First-principles data

Crystal & Symmetry & System & Theory & Result \\
\hline
BN & Fmm2 & at 1 GPa & GFN1-xTB (tight binding) & average electron effective mass 0.91 mₑ \\
Cu$_3$Ga$_2$ & R-3m & - & optB86b-vdW & average DOS within approximately ±0.2 eV of the Fermi level 0.241 states/eV per atom \\